According to RPBE//r2SCAN+rVV10, the etch step (*Ge)2(*GeH)Ge• + CF3I(g) → (*Ge)2(*GeH)GeI + CF3(g) (the dangling bond taking I from CF3I) on hydrogen-passivated Ge(100)-2×1 surface with one hydrogen atom on each dimer atom (cell area 1.28 nm²) (remark: not checked against measurements) has an energy change on adsorption of the intact reactant (negative if bound) of -0.05 eV, a ΔE (separated reactants → separated products) of -0.14 eV, a relative energy of the adsorbed product state (separated reactants = 0) of -0.12 eV and an energy required to desorb the volatile reaction product of -0.02 eV.
According to HSE06-D3(BJ)//r2SCAN+rVV10, the reaction SiH2Cl2(g) → SiH2Cl* + Cl* (dissociative adsorption) at two neighbouring rebonded atoms at a step's foot (bare Si and bare Si) on otherwise hydrogen-terminated Si(001) 2x1 surface with rebonded SB-type steps (4.73 nm² supercell) (remark: not checked against measurements) has an energy of adsorption before reaction, with negative values for bound states of -0.52 eV and an E_rxn (product vs. separated reactants) of -2.75 eV.
According to rev-vdW-DF2//r2SCAN+rVV10, the reaction N-Zr(C5H5)(NH2)(NMe2)* + NH3 → N-Zr(C5H5)(NH2)2* + HNMe2 (co-reactant's ligand exchange; following N-H* + ZrCp(NMe2)3 → N-Zr(C5H5)(NMe2)2* + HNMe2 and then N-Zr(C5H5)(NMe2)2* + NH3 → N-Zr(C5H5)(NH2)(NMe2)* + HNMe2; the grafted Zr is bonded to one NH of the surface) on (0001) face of β-Si₃N₄ bearing 6.0 NH₂ and 6.0 NH per 100 Å² (cell area 1.50 nm²) (remark: not checked against measurements) has an energy change on reactant adsorption (adsorbed minus separated) of -0.37 eV, a ΔE_rxn (separated reactants → separated products) of 0.34 eV, an energy of reaction ΔEr at the most favourable site studied (reactants and products both separated) of 0.20 eV, a relative energy of the adsorbed product state before desorption (separated reactants = 0) of 0.18 eV and a ΔE for desorption of the volatile product of 0.16 eV.
At the r2SCAN+rVV10 level, the reaction Zr-O-H* + SiH3(NiPr2) → Zr-O-SiH3* + HNiPr2 (next cycle's ligand exchange; following O-H* + ZrCl4 → O-ZrCl3* + HCl and then O-ZrCl3* + H2O → O-ZrCl2(OH)* + HCl and then O-ZrCl2(OH)* + H2O → O-ZrCl(OH)2* + HCl and then O-ZrCl(OH)2* + H2O → O-Zr(OH)3* + HCl; the grafted Zr is bonded to one O and one OH of the surface) on (101)-oriented alpha-cristobalite SiO₂ with a silanol number of 4.9 OH/nm2 (all single silanols) (cell area 1.63 nm²) (remark: not checked against measurements) shows an energy change on reactant adsorption (adsorbed minus separated) of -1.04 eV and a ΔE_rxn (separated reactants → separated products) of -0.80 eV.
According to RPBE//r2SCAN+rVV10, the reaction AsH2C(CH3)3(g) + CH3* → AsHC(CH3)3* + CH4(g) (exchange with a surface group; the molecule's H atom bonds to the surface group's C atom, and the rest of the molecule stays on the surface) at a surface In atom on otherwise clean InP(111)A-2x2 (neighbouring P site occupied by H, cell area 1.80 nm²) (remark: not checked against measurements) has an energy of adsorption before reaction, with negative values for bound states of -0.02 eV, a ΔE_rxn from the separated reactants to the separated products of -0.83 eV, an energy change from separated reactants to products still adsorbed on the surface of -0.71 eV and an energy cost of desorbing the gaseous product from the surface of -0.12 eV.
At the HSE06-D3(BJ)//r2SCAN+rVV10 with a ωB97M-V cluster correction level, the etch step (*Ge)(*Si)(*SiH)GeF + HF(g) → (*Ge)(*SiH)GeF2 + *SiH (HF breaking the Ge-Si back bond) on Si0.5Ge0.5(100)-(2×1), with one H on each dimer atom (at the Ge that starts bonded to F at 1.77, Si at 2.40, Si at 2.46 and Ge at 2.44 Å, whose 2.40 Å bond breaks, 1.22 nm² cell) (remark: not checked against measurements; one random arrangement of the alloy) shows an energy change on adsorption of the intact reactant (negative if bound) of -0.52 eV and an energy of reaction (infinitely separated reactants to product) of -0.08 eV.
According to RPBE//r2SCAN+rVV10, the reaction PH3(g) → PH2* + H* (dissociative adsorption; PH2 goes to the Ga atom and H to the As atom) at two bonded surface atoms (bare Ga and bare As) on clean (110) surface of GaAs strained in-plane by −1.5% (1.31 nm² supercell) (remark: not checked against measurements) has an energy of adsorption before reaction, with negative values for bound states of -0.18 eV and an E_rxn (product vs. separated reactants) of 0.09 eV.
According to rev-vdW-DF2//r2SCAN+rVV10, the reaction O-AlMeCl* + N2O → O-AlCl(OMe)* + N2 (oxidant's insertion; following O-H* + AlMe2Cl → O-AlMeCl* + CH4; the grafted Al is bonded to one O and two OH of the surface) on hydroxylated α-Al₂O₃(0001) with 15.3 bridging OH per nm² (cell area 1.37 nm²) (remark: not checked against measurements) has an energy change on reactant adsorption (adsorbed minus separated) of -0.32 eV, a ΔE_rxn (separated reactants → separated products) of -3.31 eV, a relative energy of the adsorbed product state before desorption (separated reactants = 0) of -3.47 eV and a ΔE for desorption of the volatile product of 0.16 eV.